The reaction MoCl5 → MoCl4* + Cl* (opening one of the surface's Si-O bonds) on amorphous SiO2 after drying, with exposed, strained Si and a free OH coverage of 1.4 per nm² (supercell area 1.45 nm², p_gas = 10 Pa) was studied in transition-state theory on HSE06-D3(BJ)//r²SCAN+rVV10 (remark: r2SCAN+rVV10 missed its lab check on sticking probabilities; an upper limit; no saddle was found; one patch of a glass that a learned potential made; the slab has a lower form), where its log10 of the net rate per site in s⁻¹, ignoring competing reactions (150 °C) equals 4.2, its log10 of the net rate per site in s⁻¹, ignoring competing reactions (250 °C) equals 4.1, its log10 of the net rate per site in s⁻¹, ignoring competing reactions (350 °C) equals 4.1 and its log10 of the net rate per site in s⁻¹, ignoring competing reactions (450 °C) equals 4.1.
The reaction N-H* + HfCp(NMe2)3 → N-Hf(C5H5)(NMe2)2* + HNMe2 (HfCp(NMe2)3 = (cyclopentadienyl)tris(dimethylamido)hafnium) at a full inhibitor layer of acetylacetone (enol) (bound by Hacac + NH2* → C5H7O2* + NH3; 3.4 per nm²), less one molecule per cell, on NH2/NH-terminated amorphous Si3N4 (4.3 NH2/nm², 4.3 NH/nm²) (supercell area 1.16 nm², p_gas = 10 Pa) was studied in transition-state theory on r²SCAN+rVV10 (remark: not checked against measurements; from a constrained structure, not a true saddle; its edge-sharing tetrahedra may be unusually reactive; one patch of a glass that a learned potential made; the slab has a lower form; with estimated vibrations), where its log10 of the net rate per site in s⁻¹, ignoring competing reactions (150 °C) equals -20.0, its log10 of the net rate per site in s⁻¹, ignoring competing reactions (250 °C) equals -17.0 and its log10 of the net rate per site in s⁻¹, ignoring competing reactions (350 °C) equals -14.9.
The reaction [C8H20NSi]* + Hf(NMe2)4 → NMe2* + [C8H20NSi]Hf(NMe2)3* (Hf(NMe2)4 = tetrakis(dimethylamido)hafnium) at a full inhibitor layer of butyl(dimethylamino)dimethylsilane (bound by SiMe2(nBu)(NMe2) → SiC8H20N* + ½ H2; 2.0 per nm²) on W(110) (clean surface) (supercell area 1.48 nm², p_gas = 10 Pa) was studied in transition-state theory on rev-vdW-DF2//r²SCAN+rVV10 (remark: not checked against measurements; from a constrained structure, not a true saddle; the final products' energy is unknown; with estimated vibrations), where its log10 of the net rate per site in s⁻¹, ignoring competing reactions (150 °C) equals -34.2, its log10 of the net rate per site in s⁻¹, ignoring competing reactions (250 °C) equals -28.9 and its log10 of the net rate per site in s⁻¹, ignoring competing reactions (350 °C) equals -25.4.
The reaction [C6H17N2Si]* + Ru(EtCp)2 → EtCp* + [C6H17N2Si]Ru(EtCp)* (Ru(EtCp)2 = bis(ethylcyclopentadienyl)ruthenium) at a full inhibitor layer of bis(dimethylamino)dimethylsilane (bound by SiMe2(NMe2)2 → SiC6H17N2* + ½ H2; 1.9 per nm²) on Ru(0001) (clean surface) (supercell area 1.57 nm², p_gas = 10 Pa) was studied in transition-state theory on rev-vdW-DF2//r²SCAN+rVV10 (remark: not checked against measurements; a structure isn't fully relaxed; from a constrained structure, not a true saddle; the final products' energy is unknown; with estimated vibrations), where its log10 of the net rate per site in s⁻¹, ignoring competing reactions (150 °C) equals -47.8, its log10 of the net rate per site in s⁻¹, ignoring competing reactions (250 °C) equals -39.0 and its log10 of the net rate per site in s⁻¹, ignoring competing reactions (350 °C) equals -33.0.
Within transition-state theory on HSE06-D3(BJ)//r²SCAN+rVV10, the reaction MoCl5 → MoCl4* + Cl* at a full inhibitor layer of acetic acid (bound by AcOH + OH* → C2H3O2* + H2O; 3.9 per nm²), less one molecule per cell, on a-Ta2O5 slab with 4.7 surface OH per nm² (supercell area 1.27 nm², p_gas = 10 Pa) (remark: not checked against measurements; in the adsorbed product the ligand only bridges to the surface; one patch of a glass that a learned potential made; the product can fall back, so it assumes a further step that takes 1 s; the slab has a lower form; with estimated vibrations) is found to have a log10 of the net rate per site in s⁻¹, ignoring competing reactions (250 °C) of -5.6, a log10 of the net rate per site in s⁻¹, ignoring competing reactions (400 °C) of -4.4 and a log10 of the net rate per site in s⁻¹, ignoring competing reactions (550 °C) of -5.5.
Within transition-state theory on ωB97M-V//r²SCAN+rVV10, the reaction O-H* + HfCp(NMe2)3 → O-Hf(C5H5)(NMe2)2* + HNMe2 (HfCp(NMe2)3 = (cyclopentadienyl)tris(dimethylamido)hafnium) at a full inhibitor layer of ethanethiol (bound by EtSH + OH* → C2H5S* + H2O; 3.3 per nm²), less one molecule per cell, on a-HfO2 slab with 6.7 surface OH per nm² (supercell area 1.19 nm², p_gas = 10 Pa) (remark: not checked against measurements; a lower path may exist; a spectator ligand has slipped on or left its metal; one patch of a glass that a learned potential made; with estimated vibrations) is found to have a log10 of the net rate per site in s⁻¹, ignoring competing reactions (150 °C) of -8.2, a log10 of the net rate per site in s⁻¹, ignoring competing reactions (250 °C) of -7.6 and a log10 of the net rate per site in s⁻¹, ignoring competing reactions (350 °C) of -7.5.
Within transition-state theory on HSE06-D3(BJ)//r²SCAN+rVV10, the reaction MoCl5 → MoCl4* + Cl* at a full inhibitor layer of bis(dimethylamino)dimethylsilane (bound by SiMe2(NMe2)2 + 2 H* → SiC4H13N* + C2H7N; 2.0 per nm²), less one molecule per cell, on W native oxide, modeled as a-WO3 with 4.1 OH/nm² (supercell area 1.46 nm², p_gas = 10 Pa) (remark: not checked against measurements; an unconfirmed saddle; one patch of a glass that a learned potential made; the product can fall back, so it assumes a further step that takes 1 s; with estimated vibrations) is found to have a log10 of the net rate per site in s⁻¹, ignoring competing reactions (250 °C) of -3.9, a log10 of the net rate per site in s⁻¹, ignoring competing reactions (400 °C) of -3.3 and a log10 of the net rate per site in s⁻¹, ignoring competing reactions (550 °C) of -4.9.
The reaction Ru(tmm)(CO)3 → Ru(tmm)(CO)2* + CO* (Ru(tmm)(CO)3 = tricarbonyl(trimethylenemethane)ruthenium) at a full inhibitor layer of (dimethylamino)trimethylsilane (bound by SiMe3(NMe2) → SiC5H14N* + ½ H2; 1.8 per nm²) on Pt(111) (clean surface) (supercell area 1.67 nm², p_gas = 10 Pa) was studied in transition-state theory on optB88-vdW//r²SCAN+rVV10 (remark: not checked against measurements; from a constrained structure, not a true saddle; the inhibitors move aside, over an unknown barrier; the top may be a constrained point on the way into the layer; with estimated vibrations), where its log10 of the net rate per site in s⁻¹, ignoring competing reactions (150 °C) equals -8.3, its log10 of the net rate per site in s⁻¹, ignoring competing reactions (250 °C) equals -7.1 and its log10 of the net rate per site in s⁻¹, ignoring competing reactions (350 °C) equals -6.2.
Within transition-state theory on optB88-vdW//r²SCAN+rVV10, the reaction [C5H7O2]* + Ru(tmm)(CO)3 → [C5H7O2]Ru(tmm)(CO)2* + CO (Ru(tmm)(CO)3 = tricarbonyl(trimethylenemethane)ruthenium) at a full inhibitor layer of acetylacetone (enol) (bound by Hacac + OH* → C5H7O2* + H2O; 3.6 per nm²), less one molecule per cell, on a-Al2O3 slab with 7.2 surface OH per nm² (supercell area 1.11 nm², p_gas = 10 Pa) (remark: not checked against measurements; an unconfirmed saddle; one patch of a glass that a learned potential made; the slab has a lower form; with estimated vibrations) is found to have a log10 of the net rate per site in s⁻¹, ignoring competing reactions (150 °C) of -16.3, a log10 of the net rate per site in s⁻¹, ignoring competing reactions (250 °C) of -13.5 and a log10 of the net rate per site in s⁻¹, ignoring competing reactions (350 °C) of -11.6.
Within transition-state theory on rev-vdW-DF2//r²SCAN+rVV10, the reaction MoCp2H2 → MoH2(C5H5)* + C5H5* (MoCp2H2 = bis(cyclopentadienyl)dihydridomolybdenum) at a full inhibitor layer of acetylacetone (enol) (bound by Hacac → C5H7O2* + ½ H2; 3.4 per nm²) on clean TiN(100) surface (supercell area 1.78 nm², p_gas = 10 Pa) (remark: not checked against measurements; a structure isn't fully relaxed; from a constrained structure, not a true saddle; the final products' energy is unknown; with estimated vibrations) is found to have a log10 of the net rate per site in s⁻¹, ignoring competing reactions (150 °C) of -59.1, a log10 of the net rate per site in s⁻¹, ignoring competing reactions (250 °C) of -48.0 and a log10 of the net rate per site in s⁻¹, ignoring competing reactions (350 °C) of -40.4.
Within transition-state theory on rev-vdW-DF2//r²SCAN+rVV10, the reaction NH2* + BuSH → SBu* + NH3 (BuSH = butanethiol) on AlN(0001), with NH2 on three in four of the top Al atoms and NH3 on the rest (1.00 nm² cell, gas at 10 Pa) (remark: this method missed its lab check on sticking probabilities; the polar slab has an unscreened field; the saddle may be that of another motion) is found to have a log10 of the net rate per site in s⁻¹, ignoring competing reactions (150 °C) of -18.1, a log10 of the net rate per site in s⁻¹, ignoring competing reactions (250 °C) of -14.7, a log10 of the net rate per site in s⁻¹, ignoring competing reactions (350 °C) of -12.3 and a log10 of the net rate per site in s⁻¹, ignoring competing reactions (450 °C) of -10.6.
Within transition-state theory on ωB97M-V//r²SCAN+rVV10, the reaction O-H* + HfCl4 → O-HfCl3* + HCl at a full inhibitor layer of (dimethylamino)trimethylsilane (bound by SiMe3(NMe2) + H* → SiC3H9* + C2H7N; 3.0 per nm²), less one molecule per cell, on hydroxylated m-ZrO2(-111) with 4.5 bridging OH/nm² (supercell area 1.33 nm², p_gas = 10 Pa) (remark: not checked against measurements; with estimated vibrations) is found to have a log10 of the net rate per site in s⁻¹, ignoring competing reactions (150 °C) of 3.3, a log10 of the net rate per site in s⁻¹, ignoring competing reactions (250 °C) of 4.1 and a log10 of the net rate per site in s⁻¹, ignoring competing reactions (350 °C) of 4.1.
Within transition-state theory on optB88-vdW//r²SCAN+rVV10, the reaction [C6H6N]* + CoCp2 → C5H5* + [C6H6N]Co(C5H5) (CoCp2 = bis(cyclopentadienyl)cobalt) at a full inhibitor layer of aniline (bound by aniline → C6H6N* + ½ H2; 5.4 per nm²) on Cu(111) (clean surface) (supercell area 1.48 nm², p_gas = 10 Pa) (remark: not checked against measurements; a surface atom is drawn up, over an unknown barrier; an inhibitor lifts off the surface, over an unknown barrier; from a constrained structure, not a true saddle; the final products' energy is unknown; with estimated vibrations) is found to have a log10 of the net rate per site in s⁻¹, ignoring competing reactions (150 °C) of -28.6, a log10 of the net rate per site in s⁻¹, ignoring competing reactions (250 °C) of -23.4 and a log10 of the net rate per site in s⁻¹, ignoring competing reactions (350 °C) of -19.8.
The reaction SiH3(NiPr2) → SiH2(NiPr2)* + H* (SiH3(NiPr2) = (diisopropylamino)silane) on bare Mo(110) (1.12 nm² cell, gas at 10 Pa) was studied in transition-state theory on rev-vdW-DF2//r²SCAN+rVV10 (remark: this method missed its lab check on sticking probabilities; an upper limit; no saddle was found), where its log10 of the net rate per site in s⁻¹, ignoring competing reactions (150 °C) equals 4.3, its log10 of the net rate per site in s⁻¹, ignoring competing reactions (250 °C) equals 4.3, its log10 of the net rate per site in s⁻¹, ignoring competing reactions (350 °C) equals 4.3 and its log10 of the net rate per site in s⁻¹, ignoring competing reactions (450 °C) equals 4.2.
The reaction Si-H* + HfI4 → Si-HfI3* + HI on H-terminated Si(100)-(2×1), one H per surface dimer atom (supercell area 1.18 nm², p_gas = 10 Pa) was studied in transition-state theory on HSE06-D3(BJ)//r²SCAN+rVV10 (remark: r2SCAN+rVV10 missed its lab check on sticking probabilities; with estimated vibrations), where its log10 of the net rate per site in s⁻¹, ignoring competing reactions (150 °C) equals -10.0, its log10 of the net rate per site in s⁻¹, ignoring competing reactions (250 °C) equals -8.4, its log10 of the net rate per site in s⁻¹, ignoring competing reactions (350 °C) equals -7.3 and its log10 of the net rate per site in s⁻¹, ignoring competing reactions (450 °C) equals -6.5.